Simulation summary

## Zr2Cr4Si5 [Ibam]
DFT-r2SCAN results
unscreened Drude plasma energy: 1.66 eV
smallest eigenvalue of the unscreened plasma frequency tensor: 1.07 eV
lowest plasmon energy: 19.86 eV
solar absorptance of an opaque sample: 47 %
luminous transmittance T_lum for a 10 nm thin film: 23 %
hyperbolic bandwidth: 0.00 eV

## Lu5Sn3 [P6_3/mcm]
DFT-r2SCAN results
unscreened Drude plasma energy: 2.00 eV
smallest eigenvalue of the unscreened plasma frequency tensor: 1.94 eV
lowest plasmon energy: 14.39 eV
solar absorptance of an opaque sample: 50 %
luminous transmittance T_lum for a 10 nm thin film: 21 %
hyperbolic bandwidth: 0.00 eV

## MgAu6Zn12 [R-3]
DFT-r2SCAN results
unscreened Drude plasma energy: 5.59 eV
smallest eigenvalue of the unscreened plasma frequency tensor: 5.29 eV
lowest plasmon energy: 10.10 eV
plasmonic quality factor −ε1/ε2 at 633 nm: 0.54
solar absorptance of an opaque sample: 27 %
luminous transmittance T_lum for a 10 nm thin film: 14 %

## CaNi3B2 [P6/mmm]
DFT-r2SCAN results
unscreened Drude plasma energy: 4.37 eV
smallest eigenvalue of the unscreened plasma frequency tensor: 2.80 eV
lowest plasmon energy: 12.04 eV
plasmonic quality factor −ε1/ε2 at 633 nm: 0.38
solar absorptance of an opaque sample: 41 %
luminous transmittance T_lum for a 10 nm thin film: 30 %